tetragonal La₅Ag (space group #123), +2% (110) biaxial strain by r²SCAN (remark: without LO-TO splitting) -> highest-frequency Γ mode without LO–TO splitting 97 cm-1
trigonal Cd₆Se₃Te₂S (space group #157) by GGA-PBEsol -> calculated VBM–CBM gap 0.54 eV